First-principles data

InGaZnO4 in the amorphous phase, O atom (bonded to 1 In, 1 Ga and 1 Zn; 3.65 Å from the defect) at interstitial H (charge +1; as a hydroxyl; nearest metals Ga at 2.4 Å, Ga at 2.6 Å, In at 2.7 Å, In at 2.8 Å and In at 2.8 Å) by LAK on r²SCAN geometries (remark: such values missed their lab check; a learned potential made the glass) -> ¹⁷O quadrupolar coupling constant C_Q 5.13 MHz
α-cristobalite SiO2(101) with 4.9 single silanols per nm², surface O atom (bonded to Si, and to Hf of the adsorbate; 0.4 Å below the adsorbate-free surface's top heavy atom) beside the adsorbed product of the step O-HfCl3* + MeNH2 → O-HfCl2(NHMe)* + HCl (earlier: HfCl4 binds at O-H and loses Cl as HCl), coverage 0.61 per nm² by r²SCAN on r²SCAN+rVV10 geometries (remark: the product may have lower forms) -> ground-state partial charge on O from Bader analysis -1.45 e, QTAIM charge of O in the presence of the core hole, including the hole's charge -0.83 e